Simulation summary

[r²SCAN+rVV10] bare CoSi2(111), ending in a Si-Co-Si trilayer, surface Si atom (bonded to 3 Co and 3 Si, and to Ta of the adsorbate; level with the adsorbate-free surface's top heavy atom) beside intact adsorbed TaF5, coverage 0.91 per nm² (remark: partly dissociated, with a bond stretched by over 18%): minimum Si–Co bond length = 2.24 Å, length of the longest silicon–cobalt bond = 2.26 Å, min. Si-Si bond distance = 2.59 Å, longest Si–Si bond = 2.60 Å, Si(surface)-Ta(adsorbate) bond distance = 3.11 Å